First-principles data

[r²SCAN] H2O/2OH defect from one additional water molecule in reduced-density a-InGaZnO4 (4.75 g/cm³), at a site beside a void where it rests at charge 0 as two hydroxyls, with O bonded to In at 2.08 Å, In at 2.10 Å, and O bonded to In at 2.03 Å, Fermi level at the conduction band minimum, against water vapour (remark: a learned potential made the glass; not checked against measurements, and a related check on crystals missed; without dispersion; one site in one model): energy required to form the defect in charge state 0 = -1.61 eV